Within r²SCAN, an interstitial carbon atom paired with a substitutional chlorine atom on the copper site in Cu in Fm-3m, #225 (pair at 2.74 Å in a cell of 108 lattice sites, no bridging host atoms, 5 Cu in the first shell of C) is found to have a V_rel(pair) − ΣV_rel(isolated defects) of 1.9 Å^3, a maximum host-atom displacement of 0.31 Å, a C Bader charge of -0.82 e, a nearest C–Cu separation of 1.86 Å, a Cl Bader charge of -0.60 e and a nearest Cl–Cu separation of 2.28 Å.
Within r²SCAN, the Ti_Al-H_i pair in Al in Fm-3m, #225 (108-site cell, d_pair = 1.80 Å, 3 host neighbors in common, CN(H–Al) = 3) is found to have a V_rel(pair) − ΣV_rel(isolated defects) of -0.5 Å^3, a maximum host-atom displacement of 0.13 Å, a Ti Bader charge of 0.97 e, a nearest Ti–Al separation of 2.81 Å, an offset Δr(Ti) from the lattice site of 0.02 Å and a H Bader charge of -1.12 e.